First-principles data

formula; symmetry; theory; remark; net magnetization [μB/atom]; measured
Heusler GaFeCo₂; -; r2SCAN meta-GGA; -; 1.29; saturation moment per atom 1.29 μB
Ca3RuInP4; P21212; r2SCAN meta-GGA; -; 0.00; -
CrGe₂O₆; Fdd2; r2SCAN meta-GGA; the magnetic order is undecided; 0.22; -
SnAu₂Cs₂; I4̄2d; r2SCAN meta-GGA; -; 0.00; -
RuMg₃O₅; C2/m; r2SCAN meta-GGA; -; 0.00; -
SrPbSe₂O₈; I4̄; r2SCAN meta-GGA; -; 0.00; -
Y₃B; Pmma; r2SCAN meta-GGA; the magnetic order is undecided; 0.36; -
Ca3CSe; P-3m1; r2SCAN meta-GGA; the magnetic order is undecided; 0.03; -
Nb₂Hf₄CrMnN₆; P4mm; r2SCAN meta-GGA; the magnetic order is undecided; 0.00; -
BeGeW₂Te₆; P2₁; r2SCAN+rVV10; -; 0.00; -
SnSr₃OS₄; Pca2₁; r2SCAN meta-GGA; -; 0.00; -
Ga2HfTaN5; Pmc21; r2SCAN meta-GGA; -; 0.00; -
NiCo₇; Fm3̄m; r2SCAN meta-GGA; -; 1.72; -
ScAl3O6; R3; r2SCAN meta-GGA; -; 0.00; -
Sn₃GaAs₅; P1; r2SCAN+rVV10; -; 0.00; -
GaMn₂Hf₃N; Imma; r2SCAN meta-GGA; the magnetic order is undecided; 0.00; -